Computed values

1. gaseous CFBr3, name: tribromofluoromethane: G0W0@ωB97X-D3(BJ)//ωB97X-D3(BJ) binding energy of the occupied level numbered 7 from the HOMO, degenerate sets counted once 17.9 eV
2. gaseous ScCl2(NMe2), name: dichloro(dimethylamido)scandium: G0W0@ωB97X-D3(BJ)//ωB97X-D3(BJ) (remark: not checked against measurements) binding energy of the occupied level numbered 7 from the HOMO, degenerate sets counted once 12.6 eV, binding energy of the occupied level numbered 8 from the HOMO, degenerate sets counted once 13.6 eV, binding energy of the occupied level numbered 9 from the HOMO, degenerate sets counted once 14.3 eV, binding energy of the occupied level numbered 10 from the HOMO, degenerate sets counted once 15.6 eV, binding energy of the occupied level numbered 11 from the HOMO, degenerate sets counted once 15.9 eV, binding energy of the occupied level numbered 12 from the HOMO, degenerate sets counted once 16.2 eV
3. gaseous SiCl2(OtBu), name: (tert-butoxo)dichlorosilicon: G0W0@ωB97X-D3(BJ)//ωB97X-D3(BJ) (remark: not checked against measurements) binding energy of the occupied level numbered 7 from the HOMO, degenerate sets counted once 12.1 eV, binding energy of the occupied level numbered 8 from the HOMO, degenerate sets counted once 12.5 eV, binding energy of the occupied level numbered 9 from the HOMO, degenerate sets counted once 12.7 eV, binding energy of the occupied level numbered 10 from the HOMO, degenerate sets counted once 12.9 eV, binding energy of the occupied level numbered 11 from the HOMO, degenerate sets counted once 13.2 eV, binding energy of the occupied level numbered 12 from the HOMO, degenerate sets counted once 13.6 eV
4. gaseous TaCl2, name: tantalum dichloride: G0W0@ωB97X-D3(BJ)//ωB97X-D3(BJ) (remark: not checked against measurements; a ground state's spin is unsure) binding energy of the occupied level numbered 7 from the HOMO, degenerate sets counted once 24.6 eV, binding energy of the occupied level numbered 8 from the HOMO, degenerate sets counted once 25.1 eV